Calculated properties

CaFeNiSi2 in I-4m2, (100) surface, 7.7 Å film; HSE06; N(E) within ~0.2 eV of E_F 0.283 states/eV per atom; spin polarization P close to the Fermi level 33.96 %; maximum site-projected spin moment 2.862 μB
Fe3Al5 in P4/mmm; HSE06; N(E) within ~0.2 eV of E_F 0.200 states/eV per atom